DFT results

DD-r2SCANH gives MgLa2SiO6 in R-3 a theoretical Eg (direct) of 6.562 eV.